Within DFT-PBEsol, TaAlO4 (C2/m) is found to have a compression modulus of 193 GPa.
Within DFT (r2SCAN), HfNF (P21/c) is found to have a compression modulus of 157 GPa.
Within DFT (r2SCAN), RuCo2 (Fd-3m) is found to have a compression modulus of 243 GPa.
Within DFT (r2SCAN), K2VS2F (P2/m) is found to have a compression modulus of 13 GPa.
WGe2 (P6222) was studied in DFT (r2SCAN), where its compression modulus equals 189 GPa.
Nb3GaC (Cmcm) was studied in DFT (r2SCAN), where its compression modulus equals 209 GPa.
Within DFT (r2SCAN), CaTaB4 (Pbam) is found to have a compression modulus of 184 GPa.
Sr2CuGa3 (Fmmm) was studied in DFT (r2SCAN), where its compression modulus equals 47 GPa.
Zr2Fe2Ca3SiO12 (I41/acd) was studied in DFT (r2SCAN), where its compression modulus equals 128 GPa.
RhSr2O3 (Immm) was studied in DFT (r2SCAN), where its compression modulus equals 116 GPa.
SnTe5 (P2/m) was studied in r²SCAN+rVV10, where its compression modulus equals 39 GPa.
MnZnGeO4 (Pnma) was studied in r²SCAN+U, where its compression modulus equals 128 GPa.
Within DFT (r2SCAN), RhSc3Si3 (Pnma) is found to have a compression modulus of 127 GPa.
Within DFT (r2SCAN), CdZr (P4/nmm) is found to have a compression modulus of 87 GPa.
Within DFT (r2SCAN), Zn7MgO8 (P3m1) is found to have a compression modulus of 147 GPa.
As measured, BeSe (F-43m) has a bulk modulus of 92.2 GPa. Within DFT (r2SCAN), B8 BeSe is found to have a compression modulus of 93 GPa.